RPBE on r2SCAN geometries run on Au-for-W substitution in amorphous W₃₉Si₂₃N₃₈, averaged over sites (remark: not checked against measurements; a learned potential made the glass) finished: substitutional energy with respect to bulk gold and bulk tungsten = 0.94 eV
r2SCAN+rVV10 run on hydroxylated hexagonal La₂O₃(0001) with a surface OH concentration of 10.0 × 10¹⁴ cm⁻², reaction O-H* + SiH3(NiPr2) → O-SiH3* + HNiPr2 (first ligand exchange), surface supercell of 1.20 nm² (remark: not checked against measurements) finished: adsorption energy before reaction, E(adsorbed) − E(separated) = -0.88 eV, reaction energy ΔE, separated reactants → separated products = -1.13 eV, pre-desorption reaction energy, from separated reactants to adsorbed products = -1.55 eV, energy needed to release the adsorbed product into the gas phase = 0.41 eV
PBEsol on r2SCAN geometries run on trimolybdenum silicide (Pm3̄n), diffusion of interstitial Ag (remark: not checked against measurements) finished: activation energy for migration in three dimensions = 1.12 eV, dissolution energy of Ag at the rate-limiting saddle point (reference: bulk silver) = 9.07 eV, true interstitial energy above the ground-state configuration on a host lattice site = 0.00 eV, interstitial migration energy Em along a path that never takes a substitutional site = 1.31 eV
LAK on r2SCAN geometries run on Mg-substituted InSb (F-43m, 1.56% Mg occupancy on the In site, 2.3×10²⁰ cm⁻³), periodic dopant array, charge state q = 0, cell fixed to the undoped r2SCAN+rVV10 lattice, no SOC (remark: not checked against measurements) finished: number of delocalised holes introduced per dopant = 1